Simulation summary

## orthorhombic Ag<sub>5</sub>Cu in #38
vdW-DF3-opt2 results
density of states within about 0.4 eV of the Fermi level: 0.280 states/eV per atom

## trigonal CsNa<sub>2</sub>Bi(10-10) slab in #164, d<sub>slab</sub> = 9.7 Å
hybrid DFT (HSE06) results
ionization energy: 1.96 eV

## cubic YMnCo<sub>4</sub> in #216, neutral antisite Co on the Y sublattice, calculated in a cell of 24 atoms
hybrid DFT (HSE06) results
remark: doubtful
net spin moment of the cell: 43.5 μB

## tetragonal ZrBi in #129
DFT (r2SCAN) results
density of states within about 0.2 eV of the Fermi level: 0.546 states/eV per atom
mean Fermi velocity: 5.358 10⁵ m/s

## ZrTiGe in I4/mmm
DFT (r2SCAN) results
formation energy: -0.81 eV per atom

## Sc4AlInSe2 in P2/m
DFT-PBEsol results
density of states within about 0.4 eV of the Fermi level: 0.480 states/eV per atom
energy of mixing from Sc2InSe and Sc2AlSe in the R-3m structure: 7.245 meV/atom

## Pd6Cu2Ge in P-62m, (10-10) surface, 6.3 Å film
DFT (r2SCAN) results
mean distance to the nearest neighbour: 2.556 Å
distance between the film's outermost nuclei: 4.634 Å
shortest distance between two atoms: 2.487 Å

## trigonal VHfTaC<sub>3</sub> in #156
rSCAN results
density of states within about 0.4 eV of the Fermi level: 0.355 states/eV per atom

## La4PtSeS2 in P2/m, Te substituting for Se, 1 in 4
DFT-PBEsol results
substitution energy: 1.15 eV

## orthorhombic Sc<sub>2</sub>InAl<sub>2</sub>N<sub>5</sub> in #44
hybrid DFT (HSE06) results
theoretical smallest direct gap: 2.675 eV

## trigonal RaSb<sub>2</sub>O<sub>6</sub>(10-11) slab in #162, d<sub>slab</sub> = 11.0 Å
HSEsol results
electron affinity: 3.76 eV

## MgZn7O8 in C2, neutral Zn vacancy (site 1 of 4), 32-atom cell
DFT-PBEsol results
remark: doubtful: the moment doesn't fit the electron count, so bands are partly filled on this k-mesh
theoretical widest gap near the Fermi level: 1.121 eV
theoretical gap between filled and empty levels: 0.000 eV

## tetragonal W<sub>3</sub>B<sub>2</sub>(101) slab in #127, d<sub>slab</sub> = 5.6 Å
DFT (r2SCAN) results
mean distance to the nearest neighbour: 2.117 Å
distance between the film's outermost nuclei: 4.708 Å
shortest distance between two atoms: 1.819 Å

## orthorhombic RuWO<sub>5</sub> in #51
DFT-PBEsol results
remark: without LO-TO splitting
highest zone-center phonon: 940 cm⁻¹

## rhombohedral Cd<sub>3</sub>Hg<sub>2</sub>SeTe<sub>4</sub>(11-20) slab in #160, d<sub>slab</sub> = 9.1 Å
hybrid DFT (HSE06) results
theoretical band gap: 1.74 eV

## tetragonal BeCd<sub>2</sub>SeTe<sub>2</sub> in #119
hybrid DFT (HSE06) results
volume: 28.6 Å³ per atom

## monoclinic Ce<sub>2</sub>Br<sub>5</sub>(001) slab in #11, d<sub>slab</sub> = 13.4 Å
DFT-PBEsol results
density of states within about 0.2 eV of the Fermi level: 1.821 states/eV per atom
largest spin moment on one atom: 1.230 μB

## monoclinic BaIrO<sub>3</sub> in #12, substitutional N impurity at the O site (site 1 of 6), 1 of 18 replaced
DFT-PBEsol results
lattice constant a: 9.914 Å
lattice constant b: 5.732 Å
lattice constant c: 14.97 Å
mean distance from the doped site to its 2 nearest neighbours: 1.933 Å
change in volume per atom: -0.316 %

## tetragonal Zr<sub>6</sub>AuAg(100) slab in #139, d<sub>slab</sub> = 4.5 Å
DFT-PBEsol results
density of states within about 0.2 eV of the Fermi level: 1.292 states/eV per atom

## Rh3NiZn4 in P4/mmm, Ga substituting for Zn (14-fold site), 6.25% Ga
hybrid DFT (HSE06) results
density of states within about 0.4 eV of the Fermi level: 0.313 states/eV per atom

## orthorhombic Fe<sub>2</sub>Pd<sub>3</sub>Ni<sub>3</sub> in #47, substitutional Pt impurity at the Ni site (site 2 of 3), 1 of 12 replaced
DFT (r2SCAN) results
substitution energy: -0.30 eV

## Cu2ZnSnS4 in I-4, Te substituting for S, 1 in 16
SCAN+rVV10 results
remark: doubtful: it includes the strain energy of another functional's geometry
substitution energy: 1.18 eV

## trigonal CoAuIn in #156
hybrid DFT (HSE06) results
remark: doubtful: it includes the strain energy of another functional's geometry
formation energy: -0.05 eV per atom

## orthorhombic Ta<sub>5</sub>Al<sub>3</sub> in #65, substitutional W impurity at the Ta site (site 1 of 3), 1 of 20 replaced
HSE12 results
density of states within about 0.4 eV of the Fermi level: 0.369 states/eV per atom